Computed values

HfGe5N4O6 in Cm, #8 was studied in PBE (remark: doubtful: it includes the strain energy of another functional's geometry), where its excess enthalpy over a mechanical mixture of Cmcm Hf3N2O3 and Cmcm Ge3N2O3 equals 56.87 meV/atom.